With PET-OMAD-S (machine-learned potential), we obtain for zinc-blende CdSe a polycrystalline longitudinal sound velocity of 3.539 km s⁻¹, a polycrystalline shear wave velocity of 1.611 km s⁻¹ and a Debye temperature Θ<sub>D</sub> from the average sound velocity of 177.7 K. Experimentally, CdSe (P63mc) has a longitudinal speed of sound of 3.63 km/s and a Debye temperature of 180 K. Experimentally, CdSe (hexagonal, class 6mm, P63mc) has a transverse speed of sound of 1540 m/s (piezoelectrically stiffened shear mode v4D). With LDA+U, we obtain for cubic TiSrO<sub>3</sub> a polycrystalline longitudinal sound velocity of 8.342 km s⁻¹, a polycrystalline shear wave velocity of 4.878 km s⁻¹ and a Debye temperature Θ<sub>D</sub> from the average sound velocity of 712.2 K. In experiments on it, the longitudinal speed of sound is 8.029 km/s (perovskite, 298 K, Hill average of single-crystal elastic constants, ultrasonic pulse), the transverse speed of sound is 4.78 km/s (perovskite structure, polycrystal) and the Debye temperature is 689.6 K (perovskite, cubic, 298 K, from elastic constants, Hill average of single-crystal constants, ultrasonic pulse). With PET-OMAD-S (machine-learned potential), we obtain for monoclinic Al<sub>2</sub>In<sub>2</sub>AsP<sub>2</sub>Sb (Pm) a polycrystalline longitudinal sound velocity of 4.743 km s⁻¹, a polycrystalline shear wave velocity of 2.550 km s⁻¹ and a Debye temperature Θ<sub>D</sub> from the average sound velocity of 288.0 K. With GGA-PBE, we obtain for trigonal Si<sub>6</sub>SnGe<sub>5</sub> (P31m) a polycrystalline longitudinal sound velocity of 5.966 km s⁻¹, a polycrystalline shear wave velocity of 3.648 km s⁻¹ and a Debye temperature Θ<sub>D</sub> from the average sound velocity of 421.6 K. Calculations on monoclinic Al<sub>2</sub>GaIn<sub>2</sub>AsSb<sub>4</sub> (C2) with PET-OMAD-S (machine-learned potential) yield a polycrystalline longitudinal sound velocity of 3.984 km s⁻¹, a polycrystalline shear wave velocity of 2.180 km s⁻¹ and a Debye temperature Θ<sub>D</sub> from the average sound velocity of 233.6 K. Calculations on orthorhombic Al<sub>2</sub>Ga<sub>4</sub>P<sub>3</sub>N<sub>3</sub> (C222) with PET-OMAD-S+D3(BJ) (machine-learned potential) yield a polycrystalline longitudinal sound velocity of 6.935 km s⁻¹, a polycrystalline shear wave velocity of 3.840 km s⁻¹ and a Debye temperature Θ<sub>D</sub> from the average sound velocity of 520.4 K. With GFN1-xTB (tight binding), we obtain for GaAs a polycrystalline longitudinal sound velocity of 4.196 km s⁻¹, a polycrystalline shear wave velocity of 2.170 km s⁻¹ and a Debye temperature Θ<sub>D</sub> from the average sound velocity of 250.2 K. Measurements on it find a longitudinal speed of sound of 5.09 km/s (298 K), a transverse speed of sound of 3.35 km/s (single crystal, 300 K, piezoelectrically active shear mode) and a Debye temperature of 344 K (0 K). With GGA-PBE, we obtain for monoclinic GaAl<sub>3</sub>Be<sub>2</sub>O<sub>8</sub> (Pm) a polycrystalline longitudinal sound velocity of 8.518 km s⁻¹, a polycrystalline shear wave velocity of 4.353 km s⁻¹ and a Debye temperature Θ<sub>D</sub> from the average sound velocity of 656.0 K. Calculations on L10 NiPd with GGA-PBEsol yield a polycrystalline longitudinal sound velocity of 5.406 km s⁻¹, a polycrystalline shear wave velocity of 2.739 km s⁻¹ and a Debye temperature Θ<sub>D</sub> from the average sound velocity of 392.9 K. With PET-MAD-S 1.6 (machine-learned potential), we obtain for orthorhombic Ga<sub>3</sub>InP<sub>2</sub>Sb<sub>2</sub> (Fmm2) a polycrystalline longitudinal sound velocity of 4.480 km s⁻¹, a polycrystalline shear wave velocity of 2.560 km s⁻¹ and a Debye temperature Θ<sub>D</sub> from the average sound velocity of 287.1 K. With DFT-LDA, we obtain for Si a polycrystalline longitudinal sound velocity of 8.797 km s⁻¹, a polycrystalline shear wave velocity of 5.253 km s⁻¹ and a Debye temperature Θ<sub>D</sub> from the average sound velocity of 642.4 K. When it is measured, the longitudinal speed of sound is 9101 m/s, the transverse speed of sound is 5.3 km/s (cubic) and the Debye temperature is 640 K (bulk value). Calculations on cubic SnBaO<sub>3</sub> (Pm-3m) with GGA-PBEsol yield a polycrystalline longitudinal sound velocity of 6.240 km s⁻¹, a polycrystalline shear wave velocity of 3.661 km s⁻¹ and a Debye temperature Θ<sub>D</sub> from the average sound velocity of 501.0 K. In experiments on it, the longitudinal speed of sound is 6150 m/s (cubic perovskite), the transverse speed of sound is 3814 m/s (cubic, ceramic, about 95% dense, ultrasonic pulse-echo) and the Debye temperature is 522 K (cubic, ceramic, from elastic constants, about 95% dense, ultrasonic pulse-echo). With vdW-DF-C09, we obtain for zinc-blende InN (remark: doubtful) a polycrystalline longitudinal sound velocity of 5.253 km s⁻¹, a polycrystalline shear wave velocity of 2.625 km s⁻¹ and a Debye temperature Θ<sub>D</sub> from the average sound velocity of 348.3 K. In the lab, InN (P63mc) shows a Debye temperature of 660 K (calorimetric, fit over narrow temperature range, heat capacity Debye fit). Calculations on cubic NiFe<sub>3</sub> (Fm-3m) with r²SCAN yield a polycrystalline longitudinal sound velocity of 6.168 km s⁻¹, a polycrystalline shear wave velocity of 3.332 km s⁻¹ and a Debye temperature Θ<sub>D</sub> from the average sound velocity of 489.4 K. With PET-OMat-S (machine-learned potential), we obtain for monoclinic Si<sub>3</sub>Sn<sub>2</sub>Ge (Cm) a polycrystalline longitudinal sound velocity of 5.074 km s⁻¹, a polycrystalline shear wave velocity of 3.003 km s⁻¹ and a Debye temperature Θ<sub>D</sub> from the average sound velocity of 335.4 K. With GGA-PBEsol, we obtain for Ti4Pt4Sn3Pb (P-43m) a polycrystalline longitudinal sound velocity of 4.555 km s⁻¹, a polycrystalline shear wave velocity of 2.297 km s⁻¹ and a Debye temperature Θ<sub>D</sub> from the average sound velocity of 284.1 K.